Computed values

We ran r2SCAN on a Ga atom (neighbours O at 1.82, 1.86, 1.90 and 1.94 Å; nearest metal Ga at 3.13 Å; 3.87 Å from the defect) at an O vacancy holding one H (charge 0; as H on metal; the missing O was bonded to 2 Ga and 2 Zn; nearest metals Ga at 1.8 Å, Ga at 2.0 Å, Zn at 2.1 Å, Zn at 2.7 Å and Zn at 2.8 Å) in gallium zinc oxide (amorphous, 2 Ga per 1 Zn) (remark: a learned potential made the glass; this form is never the stable one in HSE06) and found that its s-orbital spin population in the atom's PAW sphere is 0.011 electrons, its atomic p spin population (PAW sphere) is 0.006 electrons and its d-projected spin population within the atomic PAW sphere is 0.000 electrons. We ran LAK on r2SCAN geometries on an H atom (neighbours Ga at 1.56 Å (which has 3 O); nearest O at 2.40 and 2.72 Å) at an O vacancy with one H 3.2 Å away (charge 0; as H on metal; the missing O was bonded to 2 Ga and 1 Zn; the metals nearest to the vacant site are Ga at 1.6 Å, Zn at 1.7 Å, Zn at 2.6 Å, Ga at 3.1 Å and Ga at 3.2 Å) in gallium zinc oxide (amorphous, 1 Ga per 1 Zn) (remark: a learned potential made the glass; this form is never the stable one in HSE06) and found that its s-orbital spin population in the atom's PAW sphere is 0.014 electrons. When a Ga atom (neighbours O at 1.78, 1.79 and 1.89 Å; nearest metal Zn at 2.73 Å; 1.83 Å from the defect) at an O vacancy with one H 3.8 Å away (charge 0; as H on metal; the missing O was bonded to 1 In and 2 Ga; the metals nearest to the vacant site are In at 1.5 Å, Ga at 1.8 Å, Zn at 2.3 Å, Ga at 2.8 Å and Zn at 3.7 Å) in amorphous In-Ga-Zn oxide (In:Ga:Zn = 1:2:1) is calculated with LAK on r2SCAN geometries (remark: a learned potential made the glass; this form is never the stable one in HSE06), the s-orbital spin population in the atom's PAW sphere is 0.025 electrons, the atomic p spin population (PAW sphere) is 0.063 electrons and the d-projected spin population within the atomic PAW sphere is 0.017 electrons. When an H atom (neighbours Ga at 1.58 Å (which has 4 O); nearest O at 2.46 and 2.54 Å) at an O vacancy holding one H (charge 0; as H on metal; the missing O was bonded to 3 Ga; nearest metals Ga at 1.8 Å, Ga at 2.1 Å, Ga at 2.1 Å, In at 3.2 Å and Ga at 3.4 Å) in indium gallium oxide (amorphous, 1 In per 5 Ga) is calculated with LAK on r2SCAN geometries (remark: a learned potential made the glass; it may ionize in a larger cell; this form is never the stable one in HSE06), the s-orbital spin population in the atom's PAW sphere is 0.019 electrons.